HgO6TeZr (P4_2nm) by r2SCAN+rVV10 -> density 7.34 g/cm³, energy of cohesion 4.75 eV atom⁻¹
CaHg2 (P6/mmm) by DFT (r2SCAN) -> density 9.69 g/cm³, decomposition energy (negative if stable) -35 meV/atom, energy of cohesion 1.53 eV atom⁻¹, density of states at the Fermi level 0.42 per eV per atom
BaGa2Te4 (Cccm) by r2SCAN+rVV10 -> density 5.35 g/cm³, energy of cohesion 3.55 eV atom⁻¹
Tl2GeS3 (P-1) by DFT (r2SCAN) -> density 5.73 g/cm³, energy of cohesion 3.30 eV atom⁻¹ [lab value: density 5.66 g/cm³ (triclinic, directly measured density)]
CaPtSn (Pnma) by DFT (r2SCAN) -> density 8.75 g/cm³, decomposition energy (negative if stable) -90 meV/atom, energy of cohesion 4.68 eV atom⁻¹, density of states at the Fermi level 0.38 per eV per atom
CaO3Si perovskite (I4/mcm) by DFT (r2SCAN) -> density 4.24 g/cm³, decomposition energy (negative if stable) 194 meV/atom, energy of cohesion 6.14 eV atom⁻¹ [lab value: CaO3Si (phase not stated): density 2905 kg/m³]
CaFeO5V (C2/c) by r2SCAN+U -> density 3.82 g/cm³, decomposition energy (negative if stable) 33 meV/atom
Cl6Mn2V (R-3) by DFT (PBE) -> density 2.65 g/cm³, energy of cohesion 3.58 eV atom⁻¹